First-principles data

formula & system & theory & d_min(Mo–F), q = -2 [angstrom] & off-center displacement of Mo (charge state -2) [angstrom] \\
\hline
rhombohedral AlF₃ & Mo_Al defect & r2SCAN & 2.06 & 0.64 \\